Compound  Symmetry  Method  Result
Sc2PdIn  P4/mmm  r2SCAN meta-GGA  mean imaginary part of the interband dielectric function from 800 to 2500 nm 17
Y6GaSb2  P-62m  r2SCAN+rVV10  E_f -0.87 eV per atom
ordered CrSeBr0.5Cl0.5  Pmm2  r2SCAN+rVV10  distance to the convex hull 17 meV atom⁻¹; E_coh per atom 3.67 eV per atom; mass per unit volume 4.64 g/cm³
MgPtPuO6  P-31c  r2SCAN meta-GGA  dNN(Pt–O) 2.01 Å; dNN(Pu–O) 2.08 Å; dNN(Mg–O) 2.12 Å
Pt3In2Sn  Cmcm  r2SCAN meta-GGA  interband contribution to ε2 at 0.5 eV 40; interband contribution to ε2 at 0.75 eV 14; interband contribution to ε2 at 1 eV 10; interband contribution to ε2 at 1.25 eV 15; interband contribution to ε2 at 1.5 eV 18; interband contribution to ε2 at 2 eV 11
Cs6Au2ClF3  C2/m  r2SCAN+rVV10  distance to the convex hull 43 meV atom⁻¹; E_coh per atom 3.27 eV per atom; mass per unit volume 5.46 g/cm³; E_form (SOC) -1.900 eV per atom
Na5Zr2F13  C2/m  HSE06 hybrid DFT  computed direct gap Eg^dir 8.61 eV; computed energy gap including spin-orbit interaction 8.58 eV
IrNb4S8  P6_3/mmc  r2SCAN meta-GGA  optical absorption per unit volume of a small spherical particle in water between 400 and 700 nm 9.2 μm²/μm³; optical absorption per unit volume of a small spherical particle in water between 700 and 1350 nm 4.9 μm²/μm³
HfTiFeIr  F-43m  r2SCAN meta-GGA  magnetic polarization J 0.19 T; spin polarization P at the Fermi energy 56 %
Ru2MnAl  Fm-3m  r2SCAN meta-GGA  average Bader volume of Ru 18.8 Å^3; average Bader volume of Mn 9.8 Å^3; average Bader volume of Al 5.2 Å^3
AuCrSe4  P2/m  r2SCAN meta-GGA  incompressibility 44 GPa
spinel CuZr2S4  -  HSE06 hybrid DFT  computed band gap Eg 0.00 eV